Calculations on an O atom (bonded to 3 Zn; to 4 Zn without the defect; 2.31 Å from the defect) at an O vacancy holding one H (charge +1; as H on metal; the missing O was bonded to 4 Zn; nearest metals Zn at 1.9 Å, Zn at 2.0 Å, Zn at 2.2 Å, Zn at 2.3 Å and Zn at 2.7 Å) in amorphous indium-zinc oxide (1:5 In:Zn) with r2SCAN (remark: not checked against measurements; a learned potential made the glass; without the cell's charged background, about 0.2 eV higher per unit of positive charge; with the core hole its sign may differ) yield an initial-state O 1s binding-energy shift (relative to its element's mean in the defect-free film) of -0.17 eV and an initial-state O 1s binding-energy shift (relative to the same atom without the defect) of -0.16 eV.
Calculations on F on O's site next to Mg on Si's site in alpha-quartz SiO2 in P3221 (net spin 1 μB at charge +2 and 0 μB at charge +1) with r2SCAN (remark: it has rearranged away from the named sites; the spin is unsure; one charge would lose its carrier to a band; such values missed their lab check) yield an effective phonon energy (charge +2, along the +2/+1 configuration coordinate) of 33 meV, a relaxation energy (charge +1, from the geometry of charge +2) of 1.47 eV, a Huang Rhys factor (charge +1, from the geometry of charge +2) of 30, an effective phonon energy (charge +1, along the +2/+1 configuration coordinate) of 42 meV and an emission width at 0 K (electron capture at charge +2) of 0.71 eV.
With r2SCAN on HSE06 geometries, we obtain for the Ta-Sc pair (TaZr–ScZr) in baddeleyite (zirconium oxide) (charge +1, spin 1/2, about C1 symmetry, nucleus: O with 3 Zr at 2.06 to 2.16 Å, 2.75 Å from the atom with the most spin) (remark: in a test radical the isotropic part was over 25% off the all-electron value) an isotropic ¹⁷O hyperfine coupling a of -8.47 MHz and an axial ¹⁷O hyperfine coupling b (A∥ = a + 2b) of -8.45 MHz.
Calculations on the first intermediate in the aqueous cleavage of the Si-C bond of Si(OH)F2-CH3 (a cluster model of a low-k organosilicate) by F⁻ with NH4⁺ (3 further explicit waters, etchant at 1 mol/L, its parts already together, associative path; at this point: adduct) with B3LYP-D4/C-PCM yield a Si-C distance (bond to the leaving group) of 1.863 Å.
Calculations on a C atom (in CH3In; bonded to 3 H and In) of the adsorbed product of the step O-H* + O-InMe2* → (O)2InMe* + CH4 (earlier: InMe3 binds at O-H and loses Me as CH4) on hydroxylated (0001) surface of wurtzite ZnO with 5.6 bridging OH groups per nm² (at a coverage of 0.92/nm²) with PBEsol ΔSCF on r2SCAN+rVV10 geometries (remark: not checked against measurements; the slab has an unscreened polarization field; the product may have lower forms) yield a core-level C 1s binding-energy shift (relative to C bonded to 3 H and In in gaseous InMe3) of -1.71 eV.
Calculations on a C atom (bonded to 4 Si at 1.88 to 1.92 Å; 4.8 Å from the defect's centre; 1.0 Å into the 4H-SiC from the interface) at interstitial H (charge +1; 1.3 Å into the amorphous SiO2 from the interface) in a stack of heterostructure of SiO₂ on 4H-SiC with (1-100) substrate orientation with r2SCAN ΔSCF on HSE06 geometries (remark: atoms' shifts narrowly missed their lab check; one small model of the interface) yield a core-level C 1s binding-energy shift (relative to the mean line inside the 4H-SiC without the defect) of 0.62 eV.
Calculations on the gas-phase dissociative electron attachment e⁻ + PtMe3(NH2) → PtMe3 + NH2⁻ with PBE0-D3(BJ)//ωB97X-D3(BJ) (remark: not checked against measurements) yield a thermochemical threshold energy at 0 K of 1.95 eV.
With PBEsol ΔSCF on HSE06 geometries, we obtain for a Si atom (bonded to 3 O at 1.65 to 1.66 Å and 1 Si at 2.42 Å; 1.4 Å from the defect's centre; 5.2 Å into the amorphous SiO2 from the interface) at an O vacancy (charge 0; 6.2 Å into the amorphous SiO2 from the interface) in a stack of m-HfO₂(001) on a-SiO₂ (remark: atoms' shifts narrowly missed their lab check; one small model of the interface; the frozen core made Si's shifts 12% too large in test molecules) a core-level Si 2p binding-energy shift (relative to the mean line inside the amorphous SiO2 without the defect) of -0.48 eV, an initial-state part of the Si 2p shift (relative to the mean line inside the amorphous SiO2 without the defect) of 0.04 eV and a final-state (screening) part of the Si 2p shift (relative to the mean line inside the amorphous SiO2 without the defect) of -0.52 eV.
Calculations on a surface Ru atom (bonded to H, 6 Al and 4 Ru, and to C and Ru of the adsorbate; 0.2 Å above the adsorbate-free surface's top heavy atom) beside intact adsorbed (2,4-dimethylpentadienyl)(ethylcyclopentadienyl)ruthenium on clean RuAl(110) (at a coverage of 1.00/nm²) with r2SCAN ΔSCF on r2SCAN+rVV10 geometries (remark: its lab check passed, but had no case like this; partly dissociated, with a bond stretched by over 18%) yield a core-level Ru 3d5/2 binding-energy shift (relative to the substrate's own line) of 0.47 eV, an initial-state part of the Ru 3d5/2 shift (relative to the substrate's own line) of 0.51 eV and a final-state (screening) part of the Ru 3d5/2 shift (relative to the substrate's own line) of -0.04 eV.
With ωB97X-D3(BJ), we obtain for gas-phase abstraction from Nb(CH₃O)₅ by atomic chlorine to form Nb(CH₃O)₄(HCHO) and HCl a C-H distance (reacting bond in the first reactant) of 1.10 Å, a C-H Mayer bond order (reacting bond in the first reactant) of 0.96, a Hirshfeld charge on the Nb in the first reactant of 1.00 e and a Hirshfeld charge on the C at the reaction site in the first reactant of -0.03 e.
Calculations on an Au dopant on a Hf site (AuHf) in ordered Hf₀.₅Zr₀.₅O₂ in #7 (spin-polarized, total moment 0 μB at charge state -1 and 1 μB at charge state -2) with HSE06 (remark: such energies were too low in their lab check) yield a vertical emission energy if radiative (electron capture at charge -1) of 1.31 eV and a vertical photoionization energy (electron release from charge -2) of 3.90 eV.
Calculations on the aqueous cleavage of the Si-O bond of Si(OSiH3)2(CH3)-OSiH3 (a cluster model of a low-k organosilicate) by water (helped by F⁻) (3 further explicit waters, etchant at 1 mol/L, associative path) with PBE0-D3(BJ)/SMD//B3LYP-D4 (remark: this method missed its lab check; the change with temperature is unreliable) yield a log10 of the Eyring rate per bond in s⁻¹ (80 °C, 1 mol/L of etchant) of -2.5.
With PBEsol on HSE06 geometries, we obtain for C on O's site next to C on O's site in HfO2 in Pca21 (charge +1, spin 1/2, on the O site with 4 Hf at a mean 2.18 Å and the O site with 4 Hf at a mean 2.18 Å, about C1 symmetry, nucleus: Hf with 6 O at 2.02 to 2.26 Å and 1 C at 2.43 Å, 2.43 Å from the atom with the most spin) (remark: hardly checked against measurements for such a metal; the electron may be partly the host's own; the orbital term is left out, and may be large; the isotropic part lacks core polarization) an isotropic ¹⁷⁷Hf hyperfine coupling a of -8.14 MHz and an axial ¹⁷⁷Hf hyperfine coupling b (A∥ = a + 2b) of -0.45 MHz.
Calculations on the dissociation of adsorbed HCHO to adsorbed HCO and H on Ir(111) with 3.1 preadsorbed acetylacetonate ligands per nm² (1.61 nm² cell, acac: acetylacetonate) with RPBE//rev-vdW-DF2 (remark: not checked against measurements; the layer rearranges into a higher form than its reference, and a lower one may exist; the layer rearranges into a lower form than its reference; the layer has a lower arrangement that the search missed; the search may have missed a lower arrangement of the layer) yield a reaction energy (each species adsorbed separately) of -0.18 eV.
Calculations on NH2 adsorbed on Ru(10-15) precovered with 1.2 dmbd per nm² (1.69 nm² cell, dmbd: 2,3-dimethylbutadiene) with rev-vdW-DF2 yield a shortest bond from adsorbate N to surface Ru of 2.10 Å and a N-H bond length within the adsorbate of 1.02 Å.
With HSE06 (relaxed in HSE06), we obtain for self-trapped holes (a peroxide at charge +2) in amorphous In-Zn oxide (In:Zn = 5:1) (on atoms within a few Å of an O site at the top of the valence band, originally bonded to Zn at 1.94 Å, In at 2.08 Å, In at 2.11 Å, Zn at 2.18 Å, Fermi level at the conduction band minimum, against the perfect film) (remark: a learned potential made the glass; not checked against measurements, and a related check on crystals missed; one site in one model) a formation energy (charge +2) of 0.81 eV.
Calculations on a shorted capacitor of tetragonal (P4mm) KNbO3 (001) between Ag(001) electrodes (17 cation planes thick, ending in NbO2, fcc Ag strained to fit the film, started as one domain, polarity named as it started) with r2SCAN+rVV10 (remark: the same calculation in HSE06 missed its lab check; the film split into two opposed domains, so its polarization and field are only means; sensitive to the k-mesh; carriers spilled into the film in r2SCAN+rVV10, so barriers and fields reflect a pinned band edge, not the interface; rough, as the potential in the film isn't linear) yield an electron barrier (interface that the polarization points away from) of -0.47 eV, an electron barrier (interface that the polarization points toward) of -0.42 eV, a hole barrier (interface that the polarization points away from) of 2.42 eV and a hole barrier (interface that the polarization points toward) of 2.37 eV.
With optB86b-vdW on r2SCAN geometries, we obtain for Be migration by the vacancy mechanism in Pd2Si in P-62m (on Pd's site, paired with a vacancy of Pd) (remark: not checked against measurements; the whole cell distorts, so it may depend on the cell's size; activation energies built on it missed their lab check) a migration barrier (within the (001) plane) of 0.95 eV, a upper bound on the migration barrier (in all three dimensions) of 1.08 eV and a top of the highest hop in which the guest moves (above the lowest guest-vacancy pair) of 0.52 eV.
Calculations on F bound to the B vacancy in TaB₂ (tantalum diboride) in #191 with r2SCAN+rVV10 on rescaled r2SCAN geometries (remark: not checked against measurements; the real crystal is probably full of vacancies, unlike this ideal one) yield a log10 of the vacancies per host atom needed to trap half of the F (100 °C) of -25.4, a log10 of the vacancies per host atom needed to trap half of the F (400 °C) of -14.4 and a log10 of the vacancies per host atom needed to trap half of the F (800 °C) of -9.3.
Calculations on the O atom (of those within 4 Å) whose 1s level changes most at interstitial H (charge -1) in amorphous In-Zn oxide (In:Zn = 1:3) with HSE06 ΔSCF on r2SCAN geometries (remark: not checked against measurements; a learned potential made the glass; without the cell's charged background, about 0.2 eV higher per unit of positive charge; some sites may ionize in a larger cell; some sites aren't minima in HSE06; some sites include a lasting rearrangement of the glass; most sites probably have a lower form) yield a core-level O 1s binding-energy shift (relative to its element's mean in the defect-free film, mean over 28 sites) of -0.40 eV, a core-level O 1s binding-energy shift (relative to its element's mean in the defect-free film, lowest of 28 sites) of -0.97 eV, a core-level O 1s binding-energy shift (relative to its element's mean in the defect-free film, highest of 28 sites) of 0.59 eV, a core-level O 1s binding-energy shift (relative to its element's mean in the defect-free film, mean over the 7 sites where it's bonded to 2 In and 2 Zn) of -0.43 eV, a core-level O 1s binding-energy shift (relative to its element's mean in the defect-free film, mean over the 13 sites where it's bonded to 1 In and 3 Zn) of -0.31 eV and a core-level O 1s binding-energy shift (relative to its element's mean in the defect-free film, mean over the 5 sites where it's bonded to 4 Zn) of -0.45 eV.
With rev-vdW-DF2, we obtain for an ordered monolayer of the phosphonic acid C4H11O3P (R-PO(OH)2 → RPO3H* + H*, R = butyl, H* on a surface anion) on clean rutile SnO₂ (110) surface (coverage 2.33 molecules nm⁻², 1 per surface cell) (remark: not checked against measurements; sensitive to the slab's thickness; protons moved, so the layer isn't quite the equation's product) a reaction energy per molecule (from the uncoated surface and the gas, negative if favourable) of -3.97 eV and a reaction energy per area (from the uncoated surface and the gas, negative if favourable) of -9.2 eV/nm².
With optB86b-vdW on r2SCAN geometries, we obtain for a Mo interstitial defect (Moᵢ) in TiSi₂ (titanium disilicide) in #63 (remark: not checked against measurements) a solution energy (against bulk Mo) of 3.63 eV.
With harmonic transition-state theory on r2SCAN+rVV10//rev-vdW-DF2, we obtain for the reaction H2O2* → 2 OH* on Rh(111) precovered with 1.3 hfac per nm² (1.57 nm² cell, hfac: hexafluoroacetylacetonate) (remark: the same calculation in rev-vdW-DF2 missed its lab check on clean surfaces' barriers; an adsorbed state may be short-lived; the saddle is mainly another motion than the bond's breaking; the slab's lower magnetic state isn't used) a log10 of the forward rate constant in s⁻¹ (200 °C) of 12.1, a log10 of the forward rate constant in s⁻¹ (300 °C) of 12.1 and a log10 of the forward rate constant in s⁻¹ (400 °C) of 12.1.
With r2SCAN+rVV10, we obtain for monoclinic ZrO₂ of space group P21/c doped with Al at a 3.12% cation-site fraction and Cl at a 1.56% anion-site fraction (σ = 0, single SQS configuration, Zr₃₁AlO₆₃Cl) a mean Bader charge of Al of 2.59 e, a mean Bader charge of Zr of 2.68 e, a mean Bader charge of O of -1.35 e and a mean Bader charge of Cl of -0.76 e.